Calculated properties

[r²SCAN+rVV10] Cr2TaSe6 [C2/m]: chromium site moment = 2.76 μ_B, tantalum site moment = 0.09 μ_B
[DFT-r2SCAN] Rb3Li2ZnF9 [P-3m1]: E_f = -2.6 eV atom⁻¹
[DFT-r2SCAN] AlB2-type LuB2: ρ × λ (worst axis) = 12.4 ×10⁻¹⁶ Ω m²
[DFT-r2SCAN] half-Heusler MgCuBi [F-43m]: CIE 1976 lightness = 75, a* value = 0.00, b* (CIELAB color) = -12, CIELAB chroma C* = 12
[DFT-r2SCAN] Ce2YRu2 [C2/c]: DOS at the Fermi level = 1.07 per eV per atom
[DFT-r2SCAN] Y2Cu2Sn [Cmmm]: ρ × λ (worst axis) = 21.5 ×10⁻¹⁶ Ω m²
[DFT-r2SCAN] Sr3Ca6Mg [P21/m]: ρ × λ (worst axis) = 26.9 ×10⁻¹⁶ Ω m²
[r²SCAN + SOC] CeNH [F-43m]: r2SCAN+SOC band gap = 1.58 eV
[DFT-r2SCAN] Ni2MnGa [I4/mmm]: CIE 1976 lightness = 75, a* value = -5, b* (CIELAB color) = 3, CIELAB chroma C* = 6
[DFT-r2SCAN] CaLa2GeO6 [R-3]: E_f = -3.1 eV atom⁻¹
[DFT-r2SCAN] CrRh4Ge2 [R-3m]: mean Bader atomic volume of chromium = 9.1 Å³, mean Bader atomic volume of rhodium = 16.8 Å³, mean Bader atomic volume of germanium = 12.7 Å³
[DFT-r2SCAN] MgRh3Ga2 [P-3m1]: real part of the dielectric function at 633 nm = 0.83, imaginary part of the relative permittivity at 633 nm = 17
[r²SCAN+rVV10] C10H8CdN2O2S2 [P21/c]: energy separation between the two highest valence bands = 0.00 eV
[DFT-r2SCAN] TiNiCu2 [F-43m]: CIE 1976 lightness = 79, a* value = 3, b* (CIELAB color) = 5, CIELAB chroma C* = 6
[DFT-r2SCAN] FeGeSi30 [P1]: rigidity modulus = 63.5 GPa, E-modulus = 156 GPa, Poisson ratio (ν) = 0.23, mass density = 2.51 g/cm^3, bulk modulus −V(∂P/∂V) = 95.9 GPa, universal anisotropic index = 0.25
[DFT-r2SCAN] RbLi3(NO3)4 [R32]: energy separation between the two highest valence bands = 0.44 eV